{"formula": "La₄SnAs₂Se", "sg": "No. 10", "xc": "r²SCAN+rVV10", "PDOS(EF) of lanthanum 5d orbitals per eV per atom of La": 0.20, "PDOS(EF) of lanthanum 4f orbitals per eV per atom of La": 0.032, "PDOS(EF) of tin 5s orbitals per eV per atom of Sn": 0.001, "PDOS(EF) of tin 5p orbitals per eV per atom of Sn": 0.41, "PDOS(EF) of arsenic 4s orbitals per eV per atom of As": 0.001, "PDOS(EF) of arsenic 4p orbitals per eV per atom of As": 0.059}